r2SCAN+D4 gives Lu3SeS (space group P4/nmm) a mass density of 9.26 g/cc, an E_compound − E_competing phases of 46 meV atom⁻¹ and a N(EF) of 0.39 per eV per atom.
PBEsol predicts that hcp Ir (space group P6_3/mmc) has a mass density of 22.62 g/cc, an E_compound − E_competing phases of 78 meV atom⁻¹ and a N(EF) of 1.12 per eV per atom. Experiment gives Ir (fcc, Fm-3m) a density of 22420 kg/m³ (290 K).
r2SCAN predicts that ScGeSe (space group P4/nmm) has a mass density of 5.54 g/cc, an E_compound − E_competing phases of 140 meV atom⁻¹, an atomisation energy per atom of 4.65 eV atom⁻¹ and a N(EF) of 0.36 per eV per atom.
r2SCAN predicts that Zr2LaN4 (space group Fd-3m) has a mass density of 5.85 g/cc, an E_compound − E_competing phases of 191 meV atom⁻¹, an atomisation energy per atom of 6.43 eV atom⁻¹ and a N(EF) of 0.50 per eV per atom.
r2SCAN gives Ni16Lu3Ca3Ge7 (space group R3m) a mass density of 8.43 g/cc, an E_compound − E_competing phases of 51 meV atom⁻¹, an atomisation energy per atom of 4.62 eV atom⁻¹ and a N(EF) of 0.65 per eV per atom.
r2SCAN predicts that rock salt MoC has a mass density of 8.65 g/cc, an E_compound − E_competing phases of 319 meV atom⁻¹, an atomisation energy per atom of 6.46 eV atom⁻¹ and a N(EF) of 0.58 per eV per atom. As measured, it has a density of 9.15 g/cm³ (fcc).
r2SCAN+U gives W3CuY4Ba8O24 (space group I4/mmm) a mass density of 6.80 g/cc and an E_compound − E_competing phases of 19 meV atom⁻¹.
r2SCAN gives NbO5As (space group Pna2_1) a mass density of 3.83 g/cc, an E_compound − E_competing phases of 7 meV atom⁻¹ and an atomisation energy per atom of 5.46 eV atom⁻¹.
r2SCAN+rVV10 predicts that NbLi3Se4 (space group Pna2_1) has a mass density of 3.65 g/cc and an E_compound − E_competing phases of 55 meV atom⁻¹.
r2SCAN gives BiGa4In12P15 (space group I-43m) a mass density of 4.84 g/cc, an E_compound − E_competing phases of 24 meV atom⁻¹ and an atomisation energy per atom of 3.29 eV atom⁻¹.
r2SCAN predicts that WNa5SbS8 (space group P-4) has a mass density of 3.04 g/cc, an E_compound − E_competing phases of 13 meV atom⁻¹ and an atomisation energy per atom of 3.58 eV atom⁻¹.
r2SCAN gives Na2IrO3 (space group C2/m) a mass density of 7.03 g/cc, an E_compound − E_competing phases of 8 meV atom⁻¹, an atomisation energy per atom of 4.34 eV atom⁻¹ and a N(EF) of 0.11 per eV per atom.
r2SCAN+rVV10 gives IrSc2SbI2 (space group P3m1) (spin-unpolarized) a mass density of 6.24 g/cc and an atomisation energy per atom of 4.73 eV atom⁻¹.
r2SCAN predicts that Pd4SrNaSi4 (space group P4mm) has a mass density of 6.04 g/cc, an E_compound − E_competing phases of 80 meV atom⁻¹, an atomisation energy per atom of 4.36 eV atom⁻¹ and a N(EF) of 0.45 per eV per atom.
r2SCAN+rVV10 predicts that Ba3In2Sn2Cl2 (space group P63/mmc) has a mass density of 5.24 g/cc, an E_compound − E_competing phases of 26 meV atom⁻¹, an atomisation energy per atom of 3.85 eV atom⁻¹ and a N(EF) of 0.05 per eV per atom.
r2SCAN gives OsSeS (space group P2_13) a mass density of 10.21 g/cc, an E_compound − E_competing phases of 20 meV atom⁻¹ and an atomisation energy per atom of 4.87 eV atom⁻¹.